Computed values

| Formula | Symmetry | System | Method | Remark | Result |
|---|---|---|---|---|---|
| cubic Ga1 Ge1 V6 | Pm3̄ | - | PBEsol | doubtful | density of states within about 0.4 eV of the Fermi energy 1.312 states/eV per atom; degree of spin polarisation around EF -7.75 % |
| cubic C1 Si7 | P4̄3m | - | LDA | - | density of states within about 0.4 eV of the Fermi energy 0.085 states/eV per atom |
| hexagonal Al5 W1 | P6₃22 | In_Al center (site 2 of 3), 1 in 30 | LDA | - | density of states within about 0.4 eV of the Fermi energy 0.195 states/eV per atom |
| TiTaSi4 | F222 | Mo substituting for Ti, 1 in 6 | PBEsol | - | density of states within about 0.4 eV of the Fermi energy 0.317 states/eV per atom |
| A15 Ti₃Ir | Pm3̄n | - | WC | - | density of states within about 0.4 eV of the Fermi energy 1.271 states/eV per atom |
| monoclinic Mo1 Nb1 S4 | C2/m | - | r2SCAN+rVV10 | doubtful | density of states within about 0.4 eV of the Fermi energy 0.411 states/eV per atom |
| trigonal C4 Si3 Ta1 | P3m1 | Vac_Ta (q = 0) center, 32-atom cell | AM05 | doubtful | density of states within about 0.4 eV of the Fermi energy 0.171 states/eV per atom |
| trigonal As2 Ga1 In2 Sb1 | P3m1 | - | PBE+D3(BJ) | - | density of states within about 0.4 eV of the Fermi energy 0.091 states/eV per atom |
| trigonal Mo1 S3 Se1 Ti1 | P3m1 | - | LDA | doubtful | density of states within about 0.4 eV of the Fermi energy 0.270 states/eV per atom |
| trigonal Pt3 Se4 Te2 | P3m1 | Hf_Pt center (site 2 of 3), 1 in 12 | rev-vdW-DF2 | - | density of states within about 0.4 eV of the Fermi energy 0.297 states/eV per atom |
| WMoB4 | R3m | neutral W-on-Mo antisite, 24-atom cell | PW91 | - | density of states within about 0.4 eV of the Fermi energy 0.274 states/eV per atom |
| orthorhombic Nb1 Se8 Ta1 W2 | Pmm2 | Nb_W (q = 0) center (site 1 of 2), 24-atom cell | rSCAN | doubtful | density of states within about 0.4 eV of the Fermi energy 0.486 states/eV per atom |
| HfTaTe4 | P2/m | I substituting for Te (next to 1 Hf and 2 Ta), 6.25% I | optB88-vdW | doubtful: the cells may differ in a second way, such as a distortion that only some of them made, so their differences needn't come from the stated change | density of states within about 0.4 eV of the Fermi energy 0.517 states/eV per atom |
| hexagonal B2 Mn1 | P6/mmm | Oᵢ (q = 0) center, 24-atom cell | PBEsol | - | density of states within about 0.4 eV of the Fermi energy 0.392 states/eV per atom; degree of spin polarisation around EF 2.13 %; total magnetic moment per cell 0.948 μB |
| AgSbTe2 | P4/mmm | - | LAK | - | density of states within about 0.4 eV of the Fermi energy 0.400 states/eV per atom |
| L12 MnZn3 | Pm-3m | neutral O interstitial, 32-atom cell | vdW-DF-C09 | not the ground state | density of states within about 0.4 eV of the Fermi energy 0.497 states/eV per atom; degree of spin polarisation around EF -19.57 %; highest spin magnetic moment among all atomic sites 3.074 μB |
| trigonal C1 N1 Nb1 Ta1 | P3m1 | N_C (q = 0) center, 36-atom cell | PBE | - | density of states within about 0.4 eV of the Fermi energy 0.481 states/eV per atom |
| BaAl2P2 | P63/mmc | Ge substituting for P, 25% Ge | LDA | - | density of states within about 0.4 eV of the Fermi energy 0.301 states/eV per atom |
| tetragonal Co1 Ni1 Si4 | P4/mmm | - | LDA | - | density of states within about 0.4 eV of the Fermi energy 0.186 states/eV per atom |
| TaMoS2Se2 | P-6m2 | under -3% of biaxial strain in the (0001) plane (on the ordered crystal's own axes) | r2SCAN+rVV10 | doubtful | density of states within about 0.4 eV of the Fermi energy 0.407 states/eV per atom |
| NbN | Fm-3m | - | rSCAN | - | density of states within about 0.4 eV of the Fermi energy 0.453 states/eV per atom |
| orthorhombic C2 Hf3 N6 Nb5 | Amm2 | - | PBE | - | density of states within about 0.4 eV of the Fermi energy 0.355 states/eV per atom |
| hexagonal Mo1 Nb1 Se4 | P6̄m2 | Vac_Se (q = 0) center (next to 3 Mo), 24-atom cell | GFN1-xTB (tight binding) | doubtful: it relaxed to a cell whose proportions differ from the given one's by over 8% | density of states within about 0.4 eV of the Fermi energy 0.642 states/eV per atom |
| cubic ordered Ta₀.₅Nb₀.₅ | Pm3̄m | - | PBE | - | density of states within about 0.4 eV of the Fermi energy 1.324 states/eV per atom |
| rhombohedral Ge1 Sb2 Te4 | R3̄m | - | r²SCAN | - | density of states within about 0.4 eV of the Fermi energy 0.433 states/eV per atom |
| ullmannite (NiSbS) | - | - | PBEsol | - | density of states within about 0.4 eV of the Fermi energy 0.434 states/eV per atom |
| rhombohedral C1 N1 Ta1 Ti1 | R3m | - | LDA | - | density of states within about 0.4 eV of the Fermi energy 0.328 states/eV per atom |
| Nb2CAs MAX phase | P63/mmc | neutral As vacancy, 32-atom cell | vdW-DF-C09 | - | density of states within about 0.4 eV of the Fermi energy 0.398 states/eV per atom |
| hexagonal B2 Ir3 Th1 | P6/mmm | Pd_Ir center, 1 in 18 | PBEsol | - | density of states within about 0.4 eV of the Fermi energy 0.373 states/eV per atom |
| fcc Pd | - | - | WC | doubtful | density of states within about 0.4 eV of the Fermi energy 1.679 states/eV per atom |
| CaCuO2 | P4/mmm | Sr substituting for Ca, 1 in 8 | LAK | - | density of states within about 0.4 eV of the Fermi energy 0.169 states/eV per atom |
| orthorhombic Co3 Ni3 Pt2 | Pmmm | Ru_Co center (next to 2 Co, 6 Ni and 4 Pt), 1 in 12 | PBEsol | - | density of states within about 0.4 eV of the Fermi energy 1.287 states/eV per atom; degree of spin polarisation around EF -51.89 %; total magnetic moment per cell 31.61 μB; highest spin magnetic moment among all atomic sites 1.854 μB |